At the ωB97X-D3(BJ) level, the gas-phase reaction Al(CH3CH(CH3)O)(CH3)2 + cyclo[OSiH2OSiH2OSiH2OSiH2] → Al(OSiH2OSiH2OSiH2OSiH2CH3)(CH3CH(CH3)O)(CH3) (second reactant: a molecular model of a siloxane ring of four Si; surface modeled: silica) (remark: the new group bends back onto the metal, which a surface may not allow) shows a Hirshfeld charge on Al in the product of 0.52 e and a Hirshfeld charge of the reaction-site Si atom in the product of 0.45 e.
According to ωB97X-D3(BJ), the insertion channel of the gas-phase SiCl$_{2}$ + AlF$_{3}$ reaction leading to Al(SiCl$_{2}$F)F$_{2}$ has a Hirshfeld charge on Al in the product of 0.65 e and a Hirshfeld charge on Si in the product of 0.30 e.